compound; system; theory; remark; 0 K thermochemical limit for the reaction [eV]
the gas-phase dissociative ionization e⁻ + LuCl3 → LuCl2 + Cl⁺ + 2 e⁻; -; ωB97M-V//ωB97X-D3(BJ); not checked against measurements; 18.21
e + In(NH2)2 → NH2 + In(NH2)+ + 2e (dissociative ionization, gas phase); -; r2SCAN-D4//ωB97X-D3(BJ); not checked against measurements; 9.11
dissociative electron attachment to gas-phase P(CF3)2 forming CF3⁻ and P(CF3); -; ωB97M-V//ωB97X-D3(BJ); not checked against measurements; 1.04
gas-phase dissociative ionization e⁻ + SeCl(OiPr) → Se(OiPr) + Cl⁺ + 2 e⁻; -; r2SCAN-D4//ωB97X-D3(BJ); not checked against measurements; 15.70
the gas-phase dissociative ionization e⁻ + SiF(NHMe) → Si(NHMe) + F⁺ + 2 e⁻; -; ωB97M-V//ωB97X-D3(BJ); not checked against measurements; 23.81
the gas-phase dissociative electron attachment e⁻ + ZnBrI → ZnBr⁻ + I; -; ωB97M-V//ωB97X-D3(BJ); not checked against measurements; 0.93
dissociative electron attachment to gas-phase SnH3(CF3) forming CF3⁻ and SnH3; -; B2GP-PLYP-D3(BJ)//ωB97X-D3(BJ); not checked against measurements; 1.15
gas-phase dissociative ionization e⁻ + CH2=CF → CF⁺ + CH2 + 2 e⁻; parent molecule: 1-fluorovinyl radical; r2SCAN-D4//ωB97X-D3(BJ); not checked against measurements; 14.80
gas-phase ion-pair formation e⁻ + TaCl4(dmp) → TaCl3(dmp)⁺ + Cl⁻ + e⁻; dmp: 3-dimethylaminopropyl; r2SCAN-D4//ωB97X-D3(BJ); not checked against measurements; 6.27
gas-phase dissociative electron attachment e⁻ + Ni(CO)2(PMe3) → Ni(CO)2⁻ + PMe3; -; r2SCAN-D4//ωB97X-D3(BJ); "not checked against measurements; the double hybrid and the other functionals disagree"; 0.99
gas-phase dissociative ionization e⁻ + GaCl3(NHMe2) → GaCl3 + HNMe2⁺ + 2 e⁻; -; PBE0-D3(BJ)//ωB97X-D3(BJ); not checked against measurements; 9.64
gas-phase ion-pair dissociation e⁻ + IrO2F2 → IrO2F⁺ + F⁻ + e⁻; -; PBE0-D3(BJ)//ωB97X-D3(BJ); not checked against measurements; 9.77
gas-phase dissociative ionization e⁻ + TaMeCl3 → TaMeCl2 + Cl⁺ + 2 e⁻; -; PBE0-D3(BJ)//ωB97X-D3(BJ); "not checked against measurements; a ground state's spin is unsure"; 17.59
loss of F⁻ from InHF2 on gas-phase electron attachment to leave neutral InHF; -; ωB97M-V//ωB97X-D3(BJ); not checked against measurements; 1.44
dissociative electron capture by gaseous WClBr to give WBr⁻ and atomic chlorine; -; r2SCAN-D4//ωB97X-D3(BJ); "not checked against measurements; a ground state's spin is unsure"; 3.21
dissociative electron capture by gaseous GeOF to give GeO⁻ and atomic fluorine; -; PBE0-D3(BJ)//ωB97X-D3(BJ); not checked against measurements; 2.34